r2SCAN run on B1 lead(II) selenide, (001) surface plane, 9.3 Å film (remark: doubtful: it includes the strain energy of another functional's geometry) finished: surface energy σ = 0.3 J/m2
optB86b-vdW run on InAlP2 (P-4m2), (100) surface plane, 14.0 Å film (remark: doubtful: it includes the strain energy of another functional's geometry) finished: surface energy σ = 0.9 J/m2
optB88-vdW run on AgAl (R-3m), (11-20) surface plane, 8.8 Å film finished: surface energy σ = 0.9 J/m2
EAM (force field) run on NiAl (R-3m), (10-10) surface, 3.9 Å film finished: surface energy σ = 1.8 J/m2
PET-OMat-S (machine-learned potential) run on MgZn4S5 (Imm2), (100) surface plane, 7.6 Å film finished: surface energy σ = 0.4 J/m2
r2SCAN run on rhombohedral cadmium titanium oxide, (10-11) surface plane, 8.7 Å film (remark: doubtful: it includes the strain energy of another functional's geometry) finished: surface energy σ = 1.2 J/m2
LDA run on kagome iron monogermanide, (10-10) surface plane, 5.7 Å film (remark: doubtful: it includes the strain energy of another functional's geometry) finished: surface energy σ = 2.0 J/m2
PBE run on TaPbS2 (P6_3/mmc), (11-20) surface plane, 8.2 Å film (remark: doubtful: it includes the strain energy of another functional's geometry) finished: surface energy σ = 1.1 J/m2
PET-MAD-S 1.6 (machine-learned potential) run on orthorhombic distrontium silicide, (010) surface plane, 5.2 Å film finished: surface energy σ = 0.5 J/m2
MACE-MPA-0 (machine-learned potential) run on 1T-palladium ditelluride, (10-10) surface plane, 14.0 Å film finished: surface energy σ = 0.3 J/m2
PBEsol run on TaWC (P3m1), (11-20) surface, 7.7 Å film finished: surface energy σ = 3.8 J/m2
r2SCAN run on InGaN2 (R-3m), (11-20) surface, 4.7 Å film finished: surface energy σ = 1.9 J/m2